Simulation summary

When tetragonal BaCaPd (space group I4mm) is calculated with PBEsol, the volume is 31.7 Å³ per atom. When monoclinic Sc$_2$(CN$_2$)$_3$ (space group C2/m) is calculated with r²SCAN, the volume is 13.7 Å³ per atom. When orthorhombic NaAgO$_2$ (space group Pnma) is calculated with r2SCAN+rVV10, the volume is 12.5 Å³ per atom. When orthorhombic CaZnNCl (space group Cmcm) is calculated with r²SCAN, the volume is 20.6 Å³ per atom. When tetragonal BaAc$_2$CdO$_5$ (space group I4/mcm) is calculated with r²SCAN, the volume is 17.6 Å³ per atom. When monoclinic TiH$_2$Se$_3$ (space group P2$_1$) is calculated with r2SCAN+D4, the volume is 21.8 Å³ per atom. When ZrPd (space group Cmcm) is calculated with PBEsol, the volume is 18.5 Å³ per atom. We ran r²SCAN on orthorhombic Rb$_2$IrAs$_2$ (space group Cmcm) (no spin) and found that its volume is 29.8 Å³ per atom.